DFT results

According to transition-state theory on r2SCAN+rVV10 (no better than guessing on published processes), the initial uptake of MoO2Cl2 after the inhibitor butylphosphonic acid (100 Pa; a full layer wherever it stays) on amorphous MoO3 with 4.1 OH per nm² (a model of molybdenum's native oxide) versus amorphous HfO2 with 6.7 OH per nm² (precursor at 10 Pa) (remark: this method missed its lab check on sticking probabilities; first steps on ideal surfaces, not a film's selectivity; one patch of a glass that a learned potential made; this approach missed its lab check on selectivity; uptake on HfO2 is rough; uptake on oxidised Mo is rough) has a log₁₀ of the uptake-rate ratio of oxidized Mo to HfO2 at 250 °C of 1.3, a log₁₀ of the uptake-rate ratio of oxidized Mo to HfO2 at 400 °C of 0.9 and a log₁₀ of the uptake-rate ratio of oxidized Mo to HfO2 at 550 °C of 0.7.